Computed values

At the r2SCAN level, BeS in P63mc shows a C11 of 197 GPa, a C12 of 56.1 GPa, a C13 of 38.8 GPa, a C33 of 215 GPa and a C44 of 62.0 GPa.

At the r2SCAN level, ScCoRuIn in F-43m shows an average Bader volume of Sc of 10.1 Å³, an average Bader volume of Co of 15.5 Å³, an average Bader volume of Ru of 21.2 Å³ and an average Bader volume of In of 17.3 Å³.